gaseous Hacnac⁻, doublet, anion of: 4-methylamino-3-penten-2-one
functional: ωB97X-D3(BJ)
remark: more diffuse functions might bind the anion more; the ion is at best metastable
shortest C-H bond length: 1.097 Å
longest C-H bond length: 1.113 Å
shortest C-C bond length: 1.412 Å
longest C-C bond length: 1.526 Å
shortest C-N bond length: 1.424 Å
longest C-N bond length: 1.453 Å

gaseous OMCTS⁺, doublet, cation of: octamethylcyclotetrasiloxane
functional: ωB97X-D3(BJ)
shortest C-H bond length: 1.096 Å
longest C-H bond length: 1.104 Å
shortest Si-C bond length: 1.840 Å
longest Si-C bond length: 2.179 Å
shortest Si-O bond length: 1.583 Å
longest Si-O bond length: 1.700 Å

gaseous Et2S2⁻, doublet, anion of: diethyl disulfide
functional: ωB97X-D3(BJ)
shortest C-H bond length: 1.101 Å
longest C-H bond length: 1.107 Å
C-C bond length: 1.527 Å
C-S bond length: 1.808 Å
S-S distance: 2.733 Å

gaseous Me2C=CH2, name: isobutene
functional: ωB97X-D3(BJ)
shortest C-H bond length: 1.085 Å
longest C-H bond length: 1.095 Å
shortest C-C bond length: 1.329 Å
longest C-C bond length: 1.505 Å

gaseous NEt3⁺, doublet, cation of: triethylamine
functional: ωB97X-D3(BJ)
shortest C-H bond length: 1.098 Å
longest C-H bond length: 1.104 Å
C-C bond length: 1.534 Å
C-N bond length: 1.453 Å

gaseous NHtBu⁻, singlet, anion of: tert-butylaminyl radical
functional: ωB97X-D3(BJ)
shortest C-H bond length: 1.103 Å
longest C-H bond length: 1.111 Å
shortest C-C bond length: 1.541 Å
longest C-C bond length: 1.558 Å
C-N bond length: 1.439 Å
N-H bond length: 1.025 Å

gaseous 1-C6H12, name: 1-hexene
functional: ωB97X-D3(BJ)
shortest C-H bond length: 1.094 Å
longest C-H bond length: 1.106 Å
shortest C-C bond length: 1.334 Å
longest C-C bond length: 1.535 Å

gaseous EtCp, name: ethylcyclopentadienyl radical
functional: ωB97X-D3(BJ)
shortest C-H bond length: 1.090 Å
longest C-H bond length: 1.106 Å
shortest C-C bond length: 1.361 Å
longest C-C bond length: 1.526 Å

gaseous chd, name: 1,3-cyclohexadiene
functional: ωB97X-D3(BJ)
shortest C-H bond length: 1.094 Å
longest C-H bond length: 1.108 Å
shortest C-C bond length: 1.342 Å
longest C-C bond length: 1.532 Å

gaseous iPrCp⁻, singlet, anion of: isopropylcyclopentadienyl radical
functional: ωB97X-D3(BJ)
shortest C-H bond length: 1.096 Å
longest C-H bond length: 1.107 Å
shortest C-C bond length: 1.415 Å
longest C-C bond length: 1.538 Å

gaseous AcOEt, name: ethyl acetate
functional: ωB97X-D3(BJ)
shortest C-H bond length: 1.096 Å
longest C-H bond length: 1.101 Å
shortest C-C bond length: 1.508 Å
longest C-C bond length: 1.514 Å
shortest C-O bond length: 1.207 Å
longest C-O bond length: 1.441 Å

gaseous nBuSH, name: 1-butanethiol
functional: ωB97X-D3(BJ)
shortest C-H bond length: 1.100 Å
longest C-H bond length: 1.105 Å
C-C bond length: 1.528 Å
C-S bond length: 1.813 Å
S-H bond length: 1.343 Å